First-principles data

formula  symmetry  theory  result
YMoB4  Pbam  Boltzmann equation in r²SCAN  fraction of the phonon thermal conductivity carried by interband tunneling at 300 K (r2SCAN BTE) 0.67 %; highest-to-lowest directional ratio of lattice thermal conductivity κl at 300 K obtained by solving the BTE with r2SCAN force constants 1.25; lattice thermal conductivity along the least conductive direction at 300 K (r2SCAN) 39.2 W/m·K; mean phonon Γ/ω at 300 K (r2SCAN BTE) 0.39 %; κl,avg (300 K, phonon BTE, r2SCAN) 43.56 W/m·K
ZnSiSb2  I-42d  Boltzmann equation in r²SCAN+rVV10  fraction of the phonon thermal conductivity carried by interband tunneling at 300 K (r2SCAN BTE) 0.62 %; highest-to-lowest directional ratio of lattice thermal conductivity κl at 300 K obtained by solving the BTE with r2SCAN force constants 1.07; smallest principal value of the lattice thermal conductivity tensor at 300 K from the Boltzmann transport equation with r²SCAN 20.45 W/m·K; mean phonon Γ/ω at 300 K (r2SCAN BTE) 0.56 %; κl,avg (300 K, phonon BTE, r2SCAN) 21.33 W/m·K
Cd5Te4S  R3m  Boltzmann equation in r²SCAN  fraction of the phonon thermal conductivity carried by interband tunneling at 300 K (r2SCAN BTE) 2.96 %; highest-to-lowest directional ratio of lattice thermal conductivity κl at 300 K obtained by solving the BTE with r2SCAN force constants 1.04; smallest principal value of the lattice thermal conductivity tensor at 300 K from the Boltzmann transport equation with r²SCAN 3.51 W/m·K; mean phonon Γ/ω at 300 K (r2SCAN BTE) 3.14 %; κl,avg (300 K, phonon BTE, r2SCAN) 3.61 W/m·K
LaWN3  R3c  Boltzmann equation in r²SCAN  fraction of the phonon thermal conductivity carried by interband tunneling at 300 K (r2SCAN BTE) 6.53 %; highest-to-lowest directional ratio of lattice thermal conductivity κl at 300 K obtained by solving the BTE with r2SCAN force constants 1.13; smallest principal value of the lattice thermal conductivity tensor at 300 K from the Boltzmann transport equation with r²SCAN 6.93 W/m·K; mean phonon Γ/ω at 300 K (r2SCAN BTE) 1.85 %; Tr(κL)/3 (r2SCAN, T = 300 K) 7.53 W/m·K